Calculated properties

Hg5 K9 Te5 Tl1 (space group I-4) by G0W0 with spin-orbit coupling → computed band gap 2.08 eV
N3 Pt2 Ti4(0001) slab (space group P-3m1), slab: large by DFT (r2SCAN) → adsorption energy of H by r2SCAN -0.09 eV, adsorption energy of OH by r2SCAN 0.63 eV, adsorption energy of H less that of OH by r2SCAN -0.72 eV
B4 Ga3 In1 O12 (space group P21/c) by r²SCAN+rVV10 → shear modulus 104 GPa, Young's modulus 266 GPa
Ca1 Mg1 Te2 (space group P-3m1) by hybrid DFT (HSE06) → computed least direct gap 3.16 eV
As2 S2 Sr3 Zn2 (space group C2/c), neutral S monovacancy by r²SCAN+rVV10 → change of the net moment by a vacancy 0.00 μB
Na16 O32 Te1 W7 (space group P-43m) by DFT (r2SCAN) → shear modulus 34 GPa, Young's modulus 85 GPa
Ag4 Al4 Ge1 Te16 Zn7 (space group P-4) by hybrid DFT (HSE06) → computed band gap with spin-orbit coupling 0.96 eV, density 5.30 g/cm³, energy above competing phases 32 meV/atom
K2LiGdH6 (space group Fm-3m) by DFT (r2SCAN) → volume 15.9 Å³/atom
Y2CdSe4 (space group Pnma) by hybrid DFT (HSE06) → computed band gap 2.72 eV
MoOsIrPt (space group P2/m) by DFT-LDA → shear modulus 183 GPa, Young's modulus 471 GPa
Bi2 Zr1 (space group Pnnm) by r²SCAN+rVV10 → mean energy of a set of vacancies 1.18 eV
Mg3 N10 Na2 W5 (space group R3m) by DFT (r2SCAN) → density 9.57 g/cm³, energy above competing phases -2 meV/atom, cohesive energy 5.63 eV/atom, states at Fermi level 0.15 per eV per atom
Ag1 H3 Zr2 (space group P4/nmm) by DFT (r2SCAN) → energy of formation -0.47 eV/atom
Cu1 Li1 O2 (space group Cmcm) by DFT (r2SCAN) → shear modulus 43 GPa, Young's modulus 112 GPa
Pd4Ag5 (space group I4/mmm) by DFT (r2SCAN) → density 11.04 g/cm³, energy above competing phases 5 meV/atom, cohesive energy 3.49 eV/atom, states at Fermi level 0.29 per eV per atom
B6 K1 (space group Pm-3m) by DFT (r2SCAN) → energy of formation -0.08 eV/atom